Simulation summary

Q: What does transition-state theory on r²SCAN+rVV10 give for the reaction MoCl5 → MoCl4* + Cl* at a full inhibitor layer of 3-hexyne (bound by hexyne → C6H9* + ½ H2; 3.0 per nm²) on clean Pt(111) (1.67 nm² cell, gas at 10 Pa) (remark: not checked against measurements; a surface atom is drawn up, over an unknown barrier; an unconfirmed saddle; each molecule is taken to wait as the bound ion; the adsorbed precursor is ionized, so this holds only at about one per cell; the product can fall back, so it assumes a further step that takes 1 s; with estimated vibrations)?
A: The log10 of the site-normalized net reaction rate in s⁻¹ at 250 °C, with competing channels neglected is -20.7, the log10 of the site-normalized net reaction rate in s⁻¹ at 400 °C, with competing channels neglected is -17.4 and the log10 of the site-normalized net reaction rate in s⁻¹ at 550 °C, with competing channels neglected is -16.6.

Task: estimate the transition-state theory on HSE06-D3(BJ)//r²SCAN+rVV10 result for the reaction O-H* + Mo(C6H6)2 → O-Mo(C6H6)(C6H6·H)* at a full inhibitor layer of (dimethylamino)trimethylsilane (bound by SiMe3(NMe2) + H* → SiC3H9* + C2H7N; 2.8 per nm²) on a-SiO₂ with a surface OH coverage of 4.1 per nm² (1.45 nm² cell, gas at 10 Pa) (remark: not checked against measurements; a spectator ligand has slipped on or left its metal; a structure isn't fully relaxed; one patch of a glass that a learned potential made; the product can fall back, so it assumes a further step that takes 1 s; the slab has a lower form; with estimated vibrations).
Answer: log10 of the site-normalized net reaction rate in s⁻¹ at 150 °C, with competing channels neglected -37.6, log10 of the site-normalized net reaction rate in s⁻¹ at 250 °C, with competing channels neglected -33.1 and log10 of the site-normalized net reaction rate in s⁻¹ at 350 °C, with competing channels neglected -30.1

Task: estimate the transition-state theory on optB88-vdW//r²SCAN+rVV10 result for the reaction MoF6 → MoF5* + F* at a full inhibitor layer of pyridine (bound by pyridine → C5H4N* + ½ H2; 4.7 per nm²), less one molecule per cell, on clean W(110) (1.48 nm² cell, gas at 10 Pa) (remark: not checked against measurements; from a constrained structure, not a true saddle; the adsorbed precursor is ionized, so this holds only at about one per cell; the inhibitors move aside, over an unknown barrier; the rate leaves out the wait in a deeper state, so may be far too fast; the top may be a constrained point on the way into the layer; with estimated vibrations).
Answer: log10 of the site-normalized net reaction rate in s⁻¹ at 250 °C, with competing channels neglected 4.2, log10 of the site-normalized net reaction rate in s⁻¹ at 400 °C, with competing channels neglected 4.1 and log10 of the site-normalized net reaction rate in s⁻¹ at 550 °C, with competing channels neglected 4.1

Task: estimate the transition-state theory on r²SCAN+rVV10 result for the reaction [C4H7O2]* + MoO2Cl2 → Cl* + [C4H7O2]MoO2Cl at a full inhibitor layer of butanoic acid (bound by nPrCOOH + NH2* → C4H7O2* + NH3; 4.3 per nm²), less one molecule per cell, on amorphous Si3N4 with 4.3 NH2 and 4.3 NH per nm² (1.16 nm² cell, gas at 10 Pa) (remark: not checked against measurements; an unconfirmed saddle; its edge-sharing tetrahedra may be unusually reactive; one patch of a glass that a learned potential made; the slab has a lower form; with estimated vibrations).
Answer: log10 of the site-normalized net reaction rate in s⁻¹ at 250 °C, with competing channels neglected -9.2, log10 of the site-normalized net reaction rate in s⁻¹ at 400 °C, with competing channels neglected -7.3 and log10 of the site-normalized net reaction rate in s⁻¹ at 550 °C, with competing channels neglected -6.1

Task: estimate the transition-state theory on r²SCAN+rVV10 result for the reaction O-H* + HfCp(NMe2)3 → O-Hf(C5H5)(NMe2)2* + HNMe2 (HfCp(NMe2)3 = (cyclopentadienyl)tris(dimethylamido)hafnium) at a full inhibitor layer of hexanethiol (bound by HexSH + OH* → C6H13S* + H2O; 4.2 per nm²) on a-HfO₂ with a surface OH coverage of 6.7 per nm² (1.19 nm² cell, gas at 10 Pa) (remark: not checked against measurements; from a constrained structure, not a true saddle; one patch of a glass that a learned potential made; the final products' energy is unknown; with estimated vibrations).
Answer: log10 of the site-normalized net reaction rate in s⁻¹ at 150 °C, with competing channels neglected -60.2, log10 of the site-normalized net reaction rate in s⁻¹ at 250 °C, with competing channels neglected -50.1 and log10 of the site-normalized net reaction rate in s⁻¹ at 350 °C, with competing channels neglected -43.2

Q: What does transition-state theory on optB88-vdW//r²SCAN+rVV10 give for the reaction HfCp(NMe2)3 → C11H22HfN3* + H* (by C-H scission; HfCp(NMe2)3 = (cyclopentadienyl)tris(dimethylamido)hafnium) at a full inhibitor layer of benzaldehyde (bound by benzaldehyde → C7H5O* + ½ H2; 2.5 per nm²), less one molecule per cell, on clean Ru(0001) (1.57 nm² cell, gas at 10 Pa) (remark: not checked against measurements; an unconfirmed saddle; assumes that the H is carried off; with estimated vibrations)?
A: The log10 of the site-normalized net reaction rate in s⁻¹ at 150 °C, with competing channels neglected is -0.2, the log10 of the site-normalized net reaction rate in s⁻¹ at 250 °C, with competing channels neglected is -1.5 and the log10 of the site-normalized net reaction rate in s⁻¹ at 350 °C, with competing channels neglected is -2.3.

Task: estimate the transition-state theory on rev-vdW-DF2//r²SCAN+rVV10 result for the reaction O-H* + TiCl4 → O-TiCl3* + HCl at a full inhibitor layer of bis(dimethylamino)dimethylsilane (bound by SiMe2(NMe2)2 + H* → SiC4H12N* + C2H7N; 2.0 per nm²), less one molecule per cell, on a-TiO₂ with a surface OH coverage of 4.1 per nm² (1.46 nm² cell, gas at 10 Pa) (remark: not checked against measurements; one patch of a glass that a learned potential made; with estimated vibrations).
Answer: log10 of the site-normalized net reaction rate in s⁻¹ at 150 °C, with competing channels neglected 3.7, log10 of the site-normalized net reaction rate in s⁻¹ at 250 °C, with competing channels neglected 3.1 and log10 of the site-normalized net reaction rate in s⁻¹ at 350 °C, with competing channels neglected 2.6

Task: estimate the transition-state theory on r²SCAN+rVV10 result for the reaction SiMe3(OMe) → C4H11OSi* + H* (by C-H scission; SiMe3(OMe) = methoxytrimethylsilane) on bare Cu(111) (0.88 nm² cell, gas at 10 Pa) (remark: this method missed its lab check on sticking probabilities; assumes that the H is carried off).
Answer: log10 of the site-normalized net reaction rate in s⁻¹ at 150 °C, with competing channels neglected -6.0, log10 of the site-normalized net reaction rate in s⁻¹ at 250 °C, with competing channels neglected -5.0, log10 of the site-normalized net reaction rate in s⁻¹ at 350 °C, with competing channels neglected -4.3 and log10 of the site-normalized net reaction rate in s⁻¹ at 450 °C, with competing channels neglected -3.8

Task: estimate the transition-state theory on r²SCAN+rVV10 result for the reaction WF6 → WF6* (between the inhibitors) at a full inhibitor layer of aniline (bound by aniline → C6H6N* + ½ H2; 4.5 per nm²), less one molecule per cell, on clean TiN(100) surface (1.78 nm² cell, gas at 10 Pa) (remark: not checked against measurements; from a constrained structure, not a true saddle; the adsorbed precursor is ionized, so this holds only at about one per cell; the top may be a constrained point on the way into the layer; with estimated vibrations).
Answer: log10 of the site-normalized net reaction rate in s⁻¹ at 250 °C, with competing channels neglected 3.8, log10 of the site-normalized net reaction rate in s⁻¹ at 400 °C, with competing channels neglected 3.1 and log10 of the site-normalized net reaction rate in s⁻¹ at 550 °C, with competing channels neglected 2.3

Task: estimate the transition-state theory on optB88-vdW//r²SCAN+rVV10 result for the reaction [C4H9S]* + Mo(NMe2)4 → NMe2* + [C4H9S]Mo(NMe2)3 (Mo(NMe2)4 = tetrakis(dimethylamido)molybdenum) at a full inhibitor layer of butanethiol (bound by BuSH → C4H9S* + ½ H2; 5.9 per nm²) on clean Mo(110) (1.54 nm² cell, gas at 10 Pa) (remark: not checked against measurements; an inhibitor lifts off the surface, over an unknown barrier; from a constrained structure, not a true saddle; the final products' energy is unknown; with estimated vibrations).
Answer: log10 of the site-normalized net reaction rate in s⁻¹ at 150 °C, with competing channels neglected -82.1, log10 of the site-normalized net reaction rate in s⁻¹ at 250 °C, with competing channels neglected -67.4 and log10 of the site-normalized net reaction rate in s⁻¹ at 350 °C, with competing channels neglected -57.4

Task: estimate the transition-state theory on optB88-vdW//r²SCAN+rVV10 result for the reaction O-[C3H9Si]* + MoO2Cl2 → O-MoOCl2(O[C3H9Si])* at a full inhibitor layer of (dimethylamino)trimethylsilane (bound by SiMe3(NMe2) + H* → SiC3H9* + C2H7N; 2.7 per nm²), less one molecule per cell, on amorphous Al2O3 with 7.2 OH per nm² (1.11 nm² cell, gas at 10 Pa) (remark: not checked against measurements; from a constrained structure, not a true saddle; one patch of a glass that a learned potential made; the product can fall back, so it assumes a further step that takes 1 s; the slab has a lower form; with estimated vibrations).
Answer: log10 of the site-normalized net reaction rate in s⁻¹ at 250 °C, with competing channels neglected -3.2, log10 of the site-normalized net reaction rate in s⁻¹ at 400 °C, with competing channels neglected -3.3 and log10 of the site-normalized net reaction rate in s⁻¹ at 550 °C, with competing channels neglected -5.1

Task: estimate the transition-state theory on optB88-vdW//r²SCAN+rVV10 result for the reaction [C4H9S]* + MoO2Cl2 → Cl* + [C4H9S]MoO2Cl at a full inhibitor layer of butanethiol (bound by BuSH + OH* → C4H9S* + H2O; 4.1 per nm²) on amorphous WO₃ with 4.1 OH/nm² (model of the native oxide on W) (1.46 nm² cell, gas at 10 Pa) (remark: not checked against measurements; from a constrained structure, not a true saddle; one patch of a glass that a learned potential made; the separated products may be too high; with estimated vibrations).
Answer: log10 of the site-normalized net reaction rate in s⁻¹ at 250 °C, with competing channels neglected -8.0, log10 of the site-normalized net reaction rate in s⁻¹ at 400 °C, with competing channels neglected -6.4 and log10 of the site-normalized net reaction rate in s⁻¹ at 550 °C, with competing channels neglected -5.3